DFT results

Hf(NMe2)4 adsorbed on β-Si3N4(0001) with 6.0 Cl and 6.0 NH per nm² (molecular adsorption, coverage 0.67 nm⁻²) was studied in r2SCAN+rVV10, where its shortest nonbonded Hf···Cl distance between adsorbate Hf and surface Cl equals 4.23 Å and its largest change in hafnium-nitrogen bond length on adsorption equals 0.020 Å.